Compound & Symmetry & Method & Remark & Result \\
\hline
Ti3C & Immm & r2SCAN & - & density of electronic states g(E) within roughly 0.2 eV on either side of the Fermi level 0.865 states/eV per atom; mean magnitude of the group velocity on the Fermi surface 2.513 10⁵ m/s; ħω_p (directional average) 3.491 eV; direction-averaged resistivity scaling figure of merit (ρ$_{0λ}$) 11.60 10⁻¹⁶ Ω m² \\
Cd4ZnS4Se & R3m & PBEsol & doubtful & one-third of the trace of the high-frequency dielectric tensor 6.657; direction-averaged n(0) 2.580 \\